formula & symmetry & system & method & remark & ¹⁷⁷Hf isotropic hyperfine parameter a_iso [MHz] & axial part (A∥ − A_iso)/2 of the ¹⁷⁷Hf hyperfine tensor [MHz] \\
\hline
monoclinic hafnium oxide & No. 14 & Mo at the Hf position, charge +1, spin 1/2, about C1 symmetry, nucleus: Hf with 7 O at 2.04 to 2.23 Å, 3.41 Å from the atom with the most spin & DD-PBE0 on HSE06 geometries & hardly checked against measurements for such a metal; the isotropic part lacks core polarization & 23.9 & 1.16 \\